Ga$_2$AlNAs$_2$ [I$\bar{4}$m2, tetragonal]
functional: DFT (PBE)
computed band gap: 0.00 eV

AgCuAl [C2/m, monoclinic], +3% biaxial strain in the (001) plane, other dimensions held
functional: EAM (force field)
remark: doubtful: it relaxed to a cell whose proportions differ from the given one's by over 8%
energy relative to the unstrained cell: 21.79 meV/atom
mean in-plane stress, positive in tension: 6.908 GPa

β-SiC, +2.25% biaxial strain in the (110) plane, other dimensions held
functional: PBE+D3(BJ)
computed smallest direct gap: 4.526 eV
experiment: unstrained SiC (3C, F-43m): smallest direct gap = 6.0 eV (298 K)

TiTaNbN$_3$ [P3m1, trigonal]
functional: PET-OMAD-S (machine-learned potential)
volume: 10.1 Å³/atom

ordered MnZr$_{0.5}$Ti$_{0.5}$O$_3$ [R3, rhombohedral], +1.5% uniaxial strain along [1-100]
functional: rigid-ion Morse (force field)
energy relative to the unstrained cell: 1.780 meV/atom
uniaxial stress, positive in tension: 3.163 GPa

RuGe$_2$ [Cmce, orthorhombic], -1% biaxial strain in the (001) plane
functional: DFT (r2SCAN)
longest distance from Ge to its first shell of neighbours: 3.035 Å
strain normal to the (001) plane: 1.473 %

IrCoAl$_2$ [P4/mmm, tetragonal], +2% uniaxial strain along [110], other dimensions held
functional: MACE-MPA-0 (machine-learned potential)
energy relative to the unstrained cell: 5.737 meV/atom
uniaxial stress, positive in tension: 7.020 GPa

TaPF [P3m1], +2% uniaxial strain along [1-100]
functional: DFT (PBEsol)
density of states within about 0.2 eV of the Fermi level: 0.674 states/eV per atom
mean Fermi velocity: 3.626 10⁵ m/s